Computed values

- hexagonal Ga3AgPd5 (No. 193): r2SCAN enthalpy of formation -0.52 eV atom⁻¹
- tetragonal NiSr2F6 (No. 136): r2SCAN+U Curie–Weiss temperature -0.28 K